Simulation summary

Task: estimate the DFT (r2SCAN) result for substitutional rhodium on the cadmium site (Rh_Cd) in zinc-blende CdS (space group F-43m, #216).
Answer: QTAIM charge of the Rh atom with the defect in the +2 charge state 0.66 e, QTAIM charge of the Rh atom with the defect in the +1 charge state 0.65 e and QTAIM charge of the Rh atom with the defect in the 0 charge state 0.63 e

Task: estimate the r2SCAN+rVV10 result for substitutional rhodium on the antimony site (Rh_Sb) in tellurantimony (Sb2Te3).
Answer: QTAIM charge of the Rh atom with the defect in the 0 charge state -0.03 e